Calculated properties

crystal, space group, system, observed, theory, remark, result
Ni₂Cu₅Zn₄, C2/m, (31-2) surface plane, -, "learned potential, on a structure that it relaxed and DFT didn't", -, "CO adsorption energy E_ads by machine-learned force field (MLFF-optimised geometry, not re-optimised with DFT) -1.30 eV"
"germanium (dopant: boron, concentration: 10^17.1 atoms/cm³, growth temperature: 900 °C)", -, -, -, our DFT code (r2SCAN), -, base-10 logarithm of the hole concentration per cm³ 18.16; acceptor depth 0.00697 eV; base-10 logarithm of the equilibrium solubility in cm⁻³ 18.97; dopant chemical potential relative to saturation -0.529 eV
LiNbCl6, R-3, -, -, r2SCAN+rVV10, -, net magnetization 0.0 μB per atom
CuRhSnS₄, Imma, (101) surface plane, -, r2SCAN meta-GGA, -, surface energy γ 0.6 J/m²
BaCu₄Se₃, R-3m, -, -, r2SCAN meta-GGA, -, E_f -0.6 eV/atom
"cubic solid solution of 30% AlN in GaN doped with magnesium to 10^15.7 cm⁻³, grown at 960 °C with an anion share of 1 and a hydrogen partial pressure of 10^−1 bar, and post-annealed at 800 °C", -, -, -, VASP (PBEsol with hybrid band edges), "hydrogen from H2 or its compound with the anion, whichever gives it the lower chemical potential", acceptor depth 0.222 eV
Na₃InV₂O₈, C2/m, -, -, r2SCAN meta-GGA, -, self-trapping energy E_ST for electrons 0.69 eV; electron polaron level below the CBM 1.79 eV
Ra₃Sc₂O₆, Pc, -, -, HSE06 hybrid DFT, -, theoretical E_g (direct) 3.39 eV
Th₂N₃H, P3m1, -, "Th2N3H (monoclinic): density 9.88 g/cm³ (powder, directly measured, not X-ray)", r2SCAN+rVV10, -, density 9.93 g/cc; energy relative to competing phases 4 meV/atom; cohesive energy 6.46 eV/atom
CaMgO₂, R-3m, -, -, HSE06 hybrid DFT, -, theoretical E_g (direct) 6.05 eV
BaPdH, Cmcm, -, -, r2SCAN meta-GGA, -, density 6.65 g/cc; energy relative to competing phases 123 meV/atom; cohesive energy 3.34 eV/atom; DOS(E_F) 0.29 per eV per atom
Pb₂LaF₇, P1, -, -, r2SCAN meta-GGA, -, density 7.31 g/cc; energy relative to competing phases 9 meV/atom